NbSe2I2, neutral niobium monovacancy (VNb) in a sheet, cell size N_atoms = 30 | PBEsol | work function: 5.08 eV
orthorhombic Ga5Rh6Sc [Cmmm], (010) slab, thickness t = 12.8 Å | PBEsol | work function: 4.99 eV